| Crystal | Case | Theory | Remark | net reaction energy E_rxn (reference: molecule in vacuum and empty glass matrix, negative values favorable) [eV] |
|---|---|---|---|---|
| amorphous GeSe2 | reaction Ge-Se + H2O → Ge-OH + H-Se of one molecule with one Ge-Se bond, at one 2.39 Å bond picked as typical, with the attacked Ge bonded to 4 Se, and the leaving Se to 2 Ge at an angle of 78° to the bond | PBE0-D3(BJ) on r²SCAN+rVV10 geometries | the same calculation in r2SCAN+rVV10 missed its lab check on reaction energies; a learned potential made the glass | 0.48 |